Computed values

* a single Nb adatom at a close-packed step of Ni(100): transition-state theory on RPBE (remark: the same calculation in r2SCAN+rVV10 missed its lab check on barriers; the adatom is metastable, as it's lower once it enters or rearranges the surface) rate per path of descending the step by a hop (25 °C) 2e-16 s⁻¹, rate per path of descending the step by a hop (100 °C) 9.4e-11 s⁻¹, rate per path of descending the step by a hop (250 °C) 0.00028 s⁻¹, rate per path of descending the step by a hop (400 °C) 1.1 s⁻¹
* otherwise H-terminated Si(001)-2×1, band of the antisymmetric deformation of SiH3 bonded to Si (2 modes per cell) at the reacting site after the step SiH3CH3(g) → SiH3* + CH3* (at the two atoms of one dimer (bare Si and bare Si)), 2.4 nm² supercell: rev-vdW-DF2 (remark: not checked against measurements; the product may have lower forms) infrared intensity (per cell, field normal to the surface) 2.3 km/mol
* monoclinic HfO2 (P21/c), In on Hf's site next to Ti on Hf's site, charge 0, spin 1/2, about C1 symmetry, nucleus: Hf with 7 O at 2.04 to 2.21 Å, 2.21 Å from the atom with the most spin: HSE (remark: a lower, rearranged state exists) net spin on the atom (in its Voronoi cell) -0.010 electrons, net p spin on the atom (in its PAW sphere) -0.001 electrons, net d spin on the atom (in its PAW sphere) -0.011 electrons
* protolytic elimination of HCl from NbH2Cl3 + H2 to form NbH3Cl2 in the gas phase: PW6B95-D3(BJ)//ωB97X-D3(BJ) (remark: the same calculation in ωB97M-V missed its lab check on activation energies; the saddle lies below the separated products) activation enthalpy at 298 K (from separated reactants, singlet path) 119.6 kJ/mol
* gas-phase reaction MoOF4 + SiH(NH2)3 → MoH(OSi(NH2)3)F4, second reactant: a molecular model of a hydride on nitride; surface modeled: silicon nitride: ωB97X-D3(BJ) (remark: the new group bends back onto the metal, which a surface may not allow) Si-H distance (broken bond, in the product) 4.19 Å, Si-H Mayer bond order (broken bond, in the product) 0.00, Mo-H distance (new bond in the product) 1.64 Å, Mo-H Mayer bond order (new bond in the product) 0.92, Si-O distance (new bond in the product) 1.66 Å, Si-O Mayer bond order (new bond in the product) 1.07
* CO2_ads → CO_ads + O_ads on aluminum-terminated NiAl(100): optB88-vdW//rev-vdW-DF2 (remark: the same calculation in rev-vdW-DF2 missed its lab check) activation barrier from the adsorbed reactant 0.56 eV, energy of the transition state relative to the gas-phase reactant -1.66 eV
* hydroxylated anatase TiO2(001), with 4.7 terminal OH per nm², surface O atom (bonded to O and 2 Ti; 1.3 Å below the adsorbate-free surface's top heavy atom) beside reacted F2 (split into 2 × F (on Ti)), coverage 0.78 per nm²: r2SCAN ΔSCF on r2SCAN+rVV10 geometries (remark: its lab check passed, but had no case like this; the real surface's full reconstruction is left out; other products may be lower; less sure, as electrons probably drifted into a level that the hole pulls down) core-level O 1s binding energy (from the vacuum level of the adsorbate-free surface, calibrated to one measured line) 538.47 eV, core-level O 1s binding-energy shift (relative to the substrate's own line) 2.81 eV, final-state (screening) part of the O 1s shift (relative to the substrate's own line) 0.45 eV
* bare rutile SnO2(110), ordered monolayer of the thiol C11H24S (R-SH → RS* + H*, R = undecyl, H* on a surface anion), grafting density 4.66 molecules/nm², 2 per simulation cell: r2SCAN+rVV10 on rev-vdW-DF2 geometries (remark: not checked against measurements; sensitive to the slab's thickness) reaction energy per molecule (from the uncoated surface and the gas, negative if favourable) -2.23 eV
* Al2Sc (Fd-3m), free-standing 1.53 nm thick (111) film, 13 atomic layers, both faces Al-terminated and cut 1.64 Å above the next Sc layer, 300 K, current along [10-1]: RPBE on rescaled r2SCAN geometries (remark: not checked against measurements) ballistic conductance per width (Fermi level shifted by -0.2 eV) 10.8 G₀/nm, ballistic conductance per width (Fermi level shifted by -0.1 eV) 9.21 G₀/nm, ballistic conductance per width (Fermi level shifted by +0.1 eV) 8.12 G₀/nm, ballistic conductance per width (Fermi level shifted by +0.2 eV) 6.69 G₀/nm
* GaP (gallium monophosphide), palladium on the gallium site, total magnetic moment 1 μB for q = -2 and 0 μB for q = -3: DD-r2SCAN (remark: such values missed their lab check) relaxation energy (charge -2, from the geometry of charge -3) 0.17 eV, Huang Rhys factor (charge -2, from the geometry of charge -3) 9.3, effective phonon energy (charge -2, along the -2/-3 configuration coordinate) 17 meV, relaxation energy (charge -3, from the geometry of charge -2) 0.16 eV, Huang Rhys factor (charge -3, from the geometry of charge -2) 8.8, effective phonon energy (charge -3, along the -2/-3 configuration coordinate) 17 meV
* monoclinic ZrO2 (P21/c), Ni on Zr's site, charge -2, spin 1, about C1 symmetry, nucleus: O with 2 Zr at 1.97 to 2.09 Å and 1 Ni at 1.98 Å, 1.98 Å from the atom with the most spin: PBEsol on HSE06 geometries isotropic ¹⁷O hyperfine coupling a -24.9 MHz, axial ¹⁷O hyperfine coupling b (A∥ = a + 2b) -6.63 MHz, quadrupole coupling eQVzz/h of ¹⁷O -1.53 MHz, net spin on the atom (in its Voronoi cell) 0.075 electrons
* oxygen vacancy (V_O) close to the interface between amorphous La2O3 and amorphous SiO2, at a depth of 4.9 Å in amorphous La2O3 from interface 1, 4-fold coordinated by La: HSE (remark: one site in one model; shallow levels aren't counted; includes a wider rearrangement of the stack; the carrier is trapped on other atoms nearby; a lower structure may be missing) stable charge with the Fermi level at the VBM of amorphous La2O3 2 e, stable charge with the Fermi level at the CBM of amorphous La2O3 -2 e